CsGeHgRbSe₄ (#82) / B3LYP (remark: doubtful: it includes the strain energy of another functional's geometry) / excess enthalpy over a mechanical mixture of I4̄ Rb₂HgGeSe₄ and I4̄ Cs₂HgGeSe₄ 11.95 meV/atom
TaW₄Ti intermetallic (#35) / DFT-PBEsol / density of states within about 0.2 eV of the Fermi energy 0.844 states/eV per atom / Hill shear modulus 103.4 GPa / E_Hill 272.9 GPa / free-carrier plasma energy averaged over all directions 5.697 eV / directionally averaged resistivity–mean free path product 8.690 10⁻¹⁶ Ω m² / ν_H 0.320
SrCa₂P₂ (strontium calcium phosphide) (#164) / RPA@r2SCAN / heat of formation -1.30 eV/atom
ZrRhPdAg intermetallic (#47) / optPBE-vdW / cell volume per atom 16.7 A^3/atom
Ag5Cu4 (I4/mmm) / DFT-PBEsol / incompressibility 136 GPa
ZrZn2Ga (I4/mmm) / DFT-PBEsol / elastic-constant Debye temperature T_D 306.3 K
Al₃BN₂P₂ (#115), +0.8% biaxial strain in the (001) plane / HISS (remark: without LO-TO splitting) / highest optical phonon frequency at Γ 766 1/cm
AsBi₂Ga₄In₂P₃ (#5) / optB86b-vdW (remark: doubtful: it includes the strain energy of another functional's geometry) / heat of formation -0.10 eV/atom
BrPbTeTl (#160), on the lattice of TlPbTeCl / DSH / theoretical smallest direct gap 1.290 eV
Cd₃Hg₂S₄Se (#160) / DFT-PBEsol (remark: doubtful: the gap is so narrow that the bands may be inverted) / direction-averaged hole mass m_h (harmonic mean) 0.121 m₀
Cs₂AuCl (cesium gold chloride) (#166) / DFT-r2SCAN (remark: doubtful) / direction-averaged hole mass m_h (harmonic mean) 3.150 m₀
SrPdF6 (Fm-3m) / DFT-PBEsol / ε(0) 4.5
As₂BaO₈Ti (#12) / DD-r2SCANH / theoretical E_g 5.66 eV
ScZrZn₂ intermetallic (#38) / PET-OMAD-S (machine-learned potential) / heat of formation -0.28 eV/atom
Zr₂FeGe (zirconium iron germanide) (#11) / SevenNet-0 (machine-learned potential) / lowest optical-branch frequency at the BZ center (negative for an imaginary mode) 88.11 1/cm
TiP-type zirconium monoarsenide (#194), at 10 GPa / DFT-r2SCAN / dilatation ΔV/V -6.678 %